Calculated properties

We ran r2SCAN on a Rh-on-C substitution (RhC) in tantalum carbide (#225) (remark: not checked against measurements) and found that its dissolution energy of Rh with bulk Rh and diamond as reference states is 4.07 eV. When antimony interstitial in amorphous Ru$_{72}$B$_{28}$ (inserted into the largest voids, then relaxed, average over sites) is calculated with r2SCAN (remark: not checked against measurements; a learned potential made the glass), the heat of solution relative to bulk Sb is 1.22 eV. We ran PBEsol on r2SCAN geometries on a Cd-on-N substitution (CdN) in niobium nitride Nb$_4$N$_3$ (#139) (most stable of the symmetry-inequivalent sites) (remark: not checked against measurements) and found that its defect formation energy of dissolved Cd, chemical potentials set by bulk Cd and N$_2$ is 9.69 eV. When an Ir-on-N substitution (IrN) in diniobium nitride (#162) (most stable of the symmetry-inequivalent sites) is calculated with r2SCAN (remark: not checked against measurements), the defect formation energy of dissolved Ir, chemical potentials set by bulk Ir and N$_2$ is 6.68 eV. When I bound to the Ti vacancy in dititanium nitride (#136) (I at Ti vacancy, 8 Ti and 2 N neighbours, host N displaced off lattice sites, vacancy formation included, I from HI releasing H$_2$, elemental Ti reference) is calculated with PBEsol on rescaled r2SCAN geometries (remark: not checked against measurements), the heat of solution without zero-point correction is 4.83 eV and the ZPE-corrected solution energy (ZPE from r2SCAN) is 4.85 eV. We ran r2SCAN on a Na-on-W substitution (NaW) in ditungsten carbide (#162) (remark: not checked against measurements) and found that its solution energy of Na relative to bulk Na and bulk W is 1.58 eV. We ran r2SCAN on molybdenum interstitial in amorphous As$_2$Se$_3$ (in the 0 charge state, mean over the most stable site of each cell) (remark: not checked against measurements; a learned potential made the glass; the guest binds to a flaw of the glass in some cells; the glass settled further in some cells) and found that its heat of solution relative to bulk Mo is -0.20 eV and its solution energy with a gas-phase Mo atom as reference is -5.81 eV. When an Os-on-Hf substitution (OsHf) in hafnium carbide (#225) is calculated with RPBE on r2SCAN geometries (remark: not checked against measurements), the solution energy of Os relative to bulk Os and bulk Hf is 4.22 eV. We ran optB86b-vdW on r2SCAN geometries on a Cd-on-Si substitution (CdSi) in trimolybdenum silicide (#223) (rich limits from the elemental reference phases or the onset of spontaneous vacancy formation, neglecting secondary compound phases) (remark: not checked against measurements) and found that its solution energy of Cd under Mo-rich conditions, relative to bulk Cd is 1.30 eV and its solution energy of Cd under Si-rich conditions, relative to bulk Cd is 2.52 eV. We ran PBEsol on rescaled r2SCAN geometries on interstitial N in Os (P63/mmc) (most stable site, N next to 4 Os, N taken from NH3 with release of H2) (remark: the same calculation in r2SCAN missed its lab check on heats of solution) and found that its heat of solution without zero-point correction is 4.29 eV and its ZPE-corrected solution energy (ZPE from r2SCAN) is 3.93 eV. We ran RPBE on r2SCAN geometries on an Au interstitial (Au$_{i}$) in tantalum nitride (#189) (remark: not checked against measurements; may not be converged with the cell's size; it pushes an atom of N off its site) and found that its heat of solution of Au from bulk gold is 9.05 eV. When Be on Ta's site in Ta4N5 (I4/m) (rich limits set by the pure elements or spontaneous vacancies, ignoring other compounds) is calculated with optB86b-vdW on r2SCAN geometries (remark: not checked against measurements), the solution energy of Be under Ta-rich conditions, relative to bulk Be is 1.51 eV and the solution energy of Be under N-rich conditions, relative to bulk Be is -1.04 eV. We ran DD-PBE0 on r2SCAN geometries on antimony interstitial in amorphous AlN (in the 0 charge state, mean over the most stable site of each cell) (remark: not checked against measurements; a learned potential made the glass; charge or spin leaves the guest in some cells; the glass settled further in some cells) and found that its solution energy with a gas-phase Sb atom as reference is 0.67 eV. We ran r2SCAN on interstitial C in RhSi (Pnma) (most stable site, C next to 3 Si and 2 Rh, host Si displaced off the lattice sites, C taken from CH4 with release of H2) (remark: not checked against measurements) and found that its heat of solution without zero-point correction is 4.57 eV and its E$_{sol}$ (with ZPE) is 4.02 eV. We ran PBEsol on r2SCAN geometries on cobalt interstitial in amorphous AlN (in the 0 charge state, mean over the most stable site of each cell) (remark: not checked against measurements; a learned potential made the glass) and found that its heat of solution relative to bulk Co is 1.65 eV and its solution energy with a gas-phase Co atom as reference is -4.17 eV. When interstitial Fe in TiSi (Pnma) is calculated with PBEsol on r2SCAN geometries (remark: not checked against measurements), the heat of solution of Fe from bulk iron is 1.94 eV. When rhodium interstitial in amorphous HfAl$_2$O$_5$ (charge state q = +1, electron chemical potential at midgap, average over the cells' most stable sites) is calculated with r2SCAN+rVV10 on r2SCAN geometries (remark: not checked against measurements; a learned potential made the glass; the glass settled further in some cells), the heat of solution relative to bulk Rh is 2.07 eV and the solution energy with a gas-phase Rh atom as reference is -3.72 eV. We ran PBEsol on r2SCAN geometries on an interstitial Ta impurity in hydrogenated silicon carbonitride dielectric (amorphous SiCN:H, [H] = 39 at.%) (charge state q = +1, electron chemical potential at midgap, average over the cells' most stable sites) (remark: not checked against measurements; the glass is a bond-switching model; this method may prefer other sites) and found that its heat of solution relative to bulk Ta is 2.18 eV and its solution energy with a gas-phase Ta atom as reference is -6.76 eV. When Sc on Zr's site in ZrB2 (P6/mmm) (rich limits set by the pure elements or spontaneous vacancies, ignoring other compounds) is calculated with PBEsol on r2SCAN geometries (remark: not checked against measurements; may not be converged with the cell's size), the solution energy of Sc under Zr-rich conditions, relative to bulk Sc is 0.14 eV and the solution energy of Sc under B-rich conditions, relative to bulk Sc is -3.10 eV. When an In-on-vanadium substitution (In$_{V}$) in divanadium nitride (#162) is calculated with RPBE on r2SCAN geometries (remark: not checked against measurements), the solution energy of In relative to bulk In and bulk V is 4.16 eV. We ran optB86b-vdW on r2SCAN geometries on a Zr-on-Ta substitution (ZrTa) in tantalum aluminum carbide Ta$_2$AlC (#194) (remark: not checked against measurements) and found that its solution energy of Zr relative to bulk Zr and bulk Ta is -0.43 eV. We ran optB86b-vdW on r2SCAN geometries on Sb on Ru's site in RuSi (Pm-3m) (remark: not checked against measurements; may not be converged with the cell's size) and found that its solution energy of Sb relative to bulk Sb and bulk Ru is 6.43 eV. When Co on Au's site in AuAl2 (Fm-3m) is calculated with RPBE on r2SCAN geometries (remark: not checked against measurements), the solution energy of Co relative to bulk Co and bulk Au is 0.10 eV. We ran r2SCAN on a Fe interstitial (Fe$_{i}$) in zirconium (#194) (remark: not checked against measurements) and found that its heat of solution of Fe from bulk iron is 1.54 eV. When the bound vacancy–boron pair in vanadium (#229) (B coordinated by 14 V, vacancy formation energy included, B from B$_2$H$_6$ releasing H$_2$) is calculated with r2SCAN (remark: not checked against measurements; run without spin, though r2SCAN would give the crystal moments), the heat of solution without zero-point correction is 0.45 eV and the E$_{sol}$ (with ZPE) is 0.06 eV. When a vanadium-on-Zr substitution in zirconium nitride (#225) is calculated with RPBE on r2SCAN geometries (remark: not checked against measurements), the solution energy of V relative to bulk V and bulk Zr is 1.88 eV. We ran r2SCAN on a Mg interstitial (Mg$_{i}$) in vanadium nitride (#187) (remark: not checked against measurements; a structure wasn't relaxed in its final electronic state) and found that its heat of solution of Mg from bulk magnesium is 10.26 eV.